Sb(0001) on Pt-ended PtCoO2(0001) (delafossite structure) / r2SCAN+rVV10 / interfacial distance: 2.08 Å
TiN(001) deposited on orthorhombic perovskite-structured LaGaO₃(120) / r2SCAN+rVV10 / interfacial distance: 1.87 Å
Ta(110) deposited on caesium chloride-structured RuSi(110) / r2SCAN+rVV10 / interfacial distance: 2.05 Å
Cd(0001) on NbN(110) (rock salt structure) / r2SCAN+rVV10 / interfacial distance: 2.49 Å
Ta(110) deposited on wurtzite-structured GaN(101̄0) / r2SCAN+rVV10 / interfacial distance: 2.05 Å
TiN(001) on ScPO4(100) (zircon structure) / r2SCAN+rVV10 / interfacial distance: 2.11 Å
Rh(001) deposited on rock salt-structured NaF(001) / r2SCAN+rVV10 / interfacial distance: 2.47 Å
Cu(001) on Ga2O3(010) (β-gallia structure) / r2SCAN+rVV10 / interfacial distance: 1.75 Å
Ag(001) deposited on orthorhombic perovskite-structured LaScO₃(001) / r2SCAN+rVV10 / interfacial distance: 2.33 Å
Pd(001) on HfO2(001) (tetragonal zirconia structure) / r2SCAN+rVV10 / interfacial distance: 1.75 Å
Ni(111) deposited on rock salt-structured VN(110) / r2SCAN+rVV10 / interfacial distance: 1.76 Å
Ru(0001) deposited on zircon-structured YVO₄(100) / r2SCAN+rVV10 / interfacial distance: 1.96 Å
Ir(111) deposited on Ti-terminated Mn5Si3-structured Ti₅Si₃(101̄1) / r2SCAN+rVV10 / interfacial distance: 1.48 Å
W(110) deposited on spinel-structured MgAl₂O₄(001) / r2SCAN+rVV10 / interfacial distance: 2.37 Å
La(111) deposited on B-type pentoxide-structured Nb₂O₅(100) / r2SCAN+rVV10 / interfacial distance: 0.80 Å
Ni(111) on Sr-ended SrMoO3(001) (cubic perovskite structure) / r2SCAN+rVV10 / interfacial distance: 2.88 Å